compound & symmetry & case & theory & remark & result & experiment \\
\hline
C$_{6}$Nb$_{2}$Si$_{3}$W & P3m1, trigonal & strained +2.25% in shear between [11-20] and [0001] & GGA-PBEsol & - & average DOS within approximately ±0.4 eV of the Fermi level 0.385 states/eV per atom; ΔE vs. the undeformed cell 0.958 meV/atom; τ$_{shear}$ 1.113 GPa & - \\
CuInSn & F-43m & - & GGA-PBEsol & - & average DOS within approximately ±0.2 eV of the Fermi level 0.363 states/eV per atom; ⟨v$_{F}$⟩ 11.74 10⁵ m/s & - \\
Al$_{3}$InP$_{4}$ & Amm2, orthorhombic & - & r²SCAN & - & m$_{e}$* 0.33 m₀ & - \\
Ge$_{3}$Si$_{4}$Sn & Pmm2, orthorhombic & under biaxial strain of +1.5% in the (010) plane & GFN1-xTB (tight binding) & - & frequency of the lowest Γ-point optical mode (negative values denote imaginary frequencies) 46.18 cm^-1 & - \\
In2ZnSnSe4 & I-42m & - & SevenNet-0 (machine-learned potential) & - & mean atomic volume 27.8 A^3/atom & - \\
C$_{12}$H$_{6}$Se$_{6}$ & C2/c, monoclinic & - & optB86b-vdW & doubtful & hole conductivity effective mass (directional harmonic mean) 3.684 m₀ & - \\
Ti6MnCo & Cmmm & - & PET-MAD-S 1.6 (machine-learned potential) & - & mean atomic volume 15.1 A^3/atom & - \\
Sn3Be2Se4Te & R3m & on the lattice of Cd3Be2Se4Te & HSE06 & - & calculated VBM–CBM gap 0.00 eV & - \\
Bi$_{2}$S$_{3}$ & R-3c, rhombohedral & - & GGA-PBEsol & - & K$_{0}$ 55 GPa & Bi2S3 (Pnma): bulk modulus 36.6 GPa \\
NbSi5CGe5 & P3m1 & - & GFN1-xTB (tight binding) & doubtful: it relaxed to a cell whose proportions differ from the given one's by over 8% & average DOS within approximately ±0.4 eV of the Fermi level 0.899 states/eV per atom & - \\
CoP$_{4}$Rh$_{3}$Sb$_{4}$ & P1, triclinic & keeping the CoRh$_{3}$As$_{4}$P$_{4}$ lattice & r²SCAN & doubtful & hole conductivity effective mass (directional harmonic mean) 0.390 m₀ & - \\
Fe$_{2}$MnNi$_{4}$Pt & P4/mmm, tetragonal & - & GGA-PBEsol & - & mean atomic volume 11.5 A^3/atom & - \\
CoTe & I4/m, tetragonal & - & GGA-PBEsol & - & calculated VBM–CBM gap 0.00 eV & - \\
Ag$_{2}$Tl$_{3}$Zn$_{3}$ & R32, rhombohedral & - & PET-OMat-S (machine-learned potential) & - & ΔH$_{f}$ 0.15 eV per atom & - \\
Pd$_{6}$ScTi & P4/mmm, tetragonal & under biaxial strain of -1% in the (001) plane & GGA-PBEsol & - & ΔE vs. the undeformed cell 2.070 meV/atom; mean in-plane stress σ$_{∥}$ (positive = tensile) -2.366 GPa & - \\
Br$_{6}$Ni$_{2}$Pb & P-31m, trigonal & - & HSE06 & - & calculated VBM–CBM gap 2.70 eV & - \\
AsAuCu$_{2}$Se$_{4}$ & P-42m, tetragonal & - & AM05 & - & mean atomic volume 20.0 A^3/atom & - \\
Bi$_{2}$Co$_{2}$In & P2$_{1}$/m, monoclinic & - & PET-OMat-S (machine-learned potential) & without LO-TO splitting & highest optical phonon frequency at Γ 203 cm^-1 & - \\
C$_{5}$Ge$_{7}$Sn$_{4}$ & Pm, monoclinic & - & PET-OMat-S (machine-learned potential) & - & frequency of the lowest Γ-point optical mode (negative values denote imaginary frequencies) 15.44 cm^-1 & - \\
FeGaNi$_{2}$ & P4/mmm, tetragonal & - & MS-PBEl & - & average DOS within approximately ±0.2 eV of the Fermi level 0.515 states/eV per atom; ⟨v$_{F}$⟩ 2.771 10⁵ m/s; spin polarisation in the vicinity of the Fermi level -41.49 %; maximum site-projected spin moment 2.626 μ_B & - \\
Ga$_{3}$V$_{2}$ & P-1, triclinic & - & PET-MAD-S 1.6 (machine-learned potential) & - & ΔH$_{f}$ -0.18 eV per atom & - \\
Al$_{5}$S$_{4}$Si & I4/m, tetragonal & at a pressure of 4 GPa & MGGAC & - & calculated VBM–CBM gap 0.00 eV & - \\
MnN$_{2}$Pd & I-42d, tetragonal & uniaxial [100] strain of -2.4% & v2-sregTM & - & calculated VBM–CBM gap 0.00 eV & - \\
Li$_{4}$Zn$_{3}$ & P6/mmm, hexagonal & - & GGA-PBEsol & - & calculated VBM–CBM gap 0.00 eV & - \\